Calculated properties

At the HSE06 level, Ta2PtS7 in C2/m shows a theoretical layer band gap of 0.60 eV.
At the DD-RSH-CAM level, Nb substituting for Ti in macedonite (PTO) (remark: further charges may be stable) shows an emission width at 300 K (hole capture at charge 0) of 0.68 eV.
At the HSE06 level, the Bi self-interstitial in Al2BiSb in I-42d, #122 (remark: further charges may be stable) shows a transition level above valence band (+3/+1) of 0.23 eV, a transition level below conduction band (+3/+1) of 1.04 eV, a transition level above valence band (+1/0) of 0.55 eV, a transition level below conduction band (+1/0) of 0.72 eV, a transition level above valence band (0/-1) of 0.78 eV and a transition level below conduction band (0/-1) of 0.48 eV.
At the r2SCAN with HSE06 band edges level, antisite Sc on the Ag sublattice in AgScS2 in P-3m1, #164 (remark: further charges may be stable) shows a zero phonon line (hole capture at charge +1) of 1.56 eV, a relaxation energy (hole capture at charge +1) of 0.26 eV, a mean phonon energy (hole capture at charge +1) of 35 meV, a lower bound on the Huang Rhys factor (hole capture at charge +1) of 7.6, a classical barrier to nonradiative capture (hole capture at charge +1) of 1.58 eV and an emission peak if radiative (hole capture at charge +1) of 1.29 eV.
According to r2SCAN, a random solid solution of V3.833Ti1.167Te4 in I4/m, #87 (remark: The cell didn't keep the structure that is given, since the atoms of one kind of site moved 0.19 Å together and it was strained by 4%, so its values are those of a distorted form) has an energy of formation of -0.58 eV/atom.
According to r2SCAN, the (010) surface of Li2SnTeO6 in Pnn2, #34 (O-terminated, with 2 O beneath) has a filled surface states above valence top of 0.49 eV, an empty surface states below conduction bottom of 0.28 eV and a tensile surface stress averaged over directions of 0.2 N/m.
According to r2SCAN, F diffusing interstitially in bixbyite indium(III) oxide (q=-1) (remark: this method missed its lab check) has a migration barrier (in all three dimensions) of 1.77 eV.
At the r2SCAN+rVV10 with HSE06 band edges level, W substituting for Pa in RbPaS3 in Pm-3m, #221 shows a unpaired electrons (charge +1) of 0.00, a unpaired electrons (charge 0) of 1, a unpaired electrons (charge -1) of 2 and a unpaired electrons (charge -2) of 3.
According to r2SCAN+rVV10, UHf2S6 in C2/m, #12 has a layer work function of 5.34 eV, a layer net moment of 2 μB per formula unit, a layer thickness between outermost nuclei of 2.87 Å, a layer strain when freed of 0.0 % and a layer spacing in the crystal of 5.92 Å.
At the r2SCAN with HSE06 band edges level, O vacancy in Ca3SbBO3 in P63/mmc shows an emission width at 300 K (electron capture at charge +1) of 0.67 eV.
At the r2SCAN with HSE06 band edges level, Eu on Sr's site in Sr2TeF2 in I4/mmm shows a transition level above valence band (+1/0) of 0.51 eV and a transition level below conduction band (+1/0) of 2.61 eV.
According to HSE06, As on Si's site next to Cl on C's site in 4H-SiC in P63mc (remark: shallow levels aren't counted) has a lowest stable charge of -1 e.
According to r2SCAN with HSE06 band edges, the H interstitial in BiMgVO5 in P21/c, #14 (at the allowed chemical potentials that minimize its formation energy) has a formation energy with Fermi level in mid gap of 0.44 eV.
According to r2SCAN, a neutral B vacancy defect in dolomite-type MgSn(BO3)2 (at the B-rich extreme) has a defect formation energy of 10.31 eV.
According to r2SCAN with HSE06 band edges, the H interstitial in Al2AsP in P-4m2, #115 has a transition level above valence band (+1/-1) of 1.17 eV and a transition level below conduction band (+1/-1) of 0.75 eV.
According to HSE06, the (001) surface of Cs2YbCl4 in I4/mmm, #139 (Cl-terminated, with Cs beneath, from the bulk band edges) (remark: The ionisation energy lies outside the usual range, so it may be wrong) has an ionization energy of 3.50 eV.
At the r2SCAN level, the (110) surface of Ba3Pt4Al4 in Cmcm, #63 (Ba-terminated, with Pt beneath) shows an outer atoms move out from slab middle (Ba) of -0.12 Å.
According to r2SCAN+rVV10, a random alloy of HgS0.881Te0.119 in P3221 has a mean nearest neighbour distances (Hg–S) of 2.39 Å and a mean nearest neighbour distances (Hg–Te) of 2.65 Å.
At the r2SCAN+rVV10 level, the (010) surface of SrLaI4 in C2/c, #15 (terminated by 2 I, with Sr beneath) shows an outer atoms move out from slab middle (I) of -0.02 Å.
At the r2SCAN level, the (100) surface of ZrO2 in P42/nmc (ending in half a plane of ZrO2 over ZrO2, from the bulk band edges) shows an ionization energy of 6.59 eV.
At the HSE06 level, the (112) surface of AgBiF4 in I41/amd, #141 (F-terminated, with F and AgBi beneath, from the bulk band edges) shows an electron affinity of 2.80 eV.
At the r2SCAN+rVV10 level, the (0001) surface of WMoSe4 in P-3m1, #164 (Se-terminated, with Mo, Se, Se and W beneath) shows an outer atoms move out from slab middle (Se) of 0.00 Å.
At the r2SCAN with HSE06 band edges level, antisite P on the Se sublattice in HgGa4P4Se in R3m, #160 (at the allowed chemical potentials that minimize its formation energy) shows a formation energy with Fermi level at valence band top (charge +1) of 0.82 eV and a formation energy with Fermi level at valence band top (charge -1) of 1.20 eV.
At the r2SCAN with HSE06 band edges level, the Zr self-interstitial in Ruddlesden-Popper Ba2ZrO4 (remark: further charges may be stable) shows a unpaired electrons (charge +4) of 0.00, a unpaired electrons (charge +3) of 1 and a unpaired electrons (charge +2) of 0.00.
At the r2SCAN level, the (011) surface of YAgSe2 in P212121, #19 (Ag-terminated, with Se beneath) shows an empty surface states below conduction bottom of 0.18 eV and a tensile surface stress averaged over directions of -0.3 N/m.
At the r2SCAN+rVV10 with HSE06 band edges level, Ba vacancy in Ba2MgBiSb in Cmc21 (site 4a at 0 0.03 0) shows a transition level above valence band (-1/-2) of 0.27 eV and a transition level below conduction band (-1/-2) of 0.92 eV.
At the r2SCAN level, the (102) surface of ThPSe in P4/nmm, #129 (ThP-terminated, with 2 Se beneath) shows a tensile surface stress averaged over directions of -0.7 N/m.
According to r2SCAN with HSE06 band edges, Si substituting for B in HoMoB4 in Pbam, #55 (Wyck. 4h, x/a = 0.21, y/b = 0.81, z/c = 0.5, allowed chemical potentials that minimize the defect's E_f) (remark: further charges may be stable) has a formation energy with Fermi level at valence band top (charge +1) of 0.69 eV and a formation energy with Fermi level at valence band top (charge 0) of 1.19 eV.
According to HSE06, As substituting for Ge in Pb3GeO5 in P21, #4 has a transition level above valence band (+1/-1) of 2.59 eV and a transition level below conduction band (+1/-1) of 0.72 eV.
At the RPA+ on HSE06's orbitals level, H diffusing interstitially in ordered zinc blende InGaAs2 (q=+1) (remark: The program warned of gap_may_close) shows a migration barrier (along [0 1 0]) of 0.73 eV.
At the r2SCAN level, the (0001) surface of NdAuIn in P-62m, #189 (Au2In3-terminated, with Nd3Au beneath and, on the other side, Nd3Au-terminated, with Au2In3 beneath) shows a mean surface energy of 1.22 J/m² and a mean tensile surface stress averaged over directions of 0.8 N/m.
According to r2SCAN+rVV10 with HSE06 band edges, antisite Sb on the Ga sublattice in GaAlSb2 in R3m, #160 (remark: further charges may be stable) has a transition level above valence band (+2/+1) of 0.41 eV, a transition level below conduction band (+2/+1) of 0.64 eV, a transition level above valence band (+1/0) of 0.75 eV and a transition level below conduction band (+1/0) of 0.30 eV.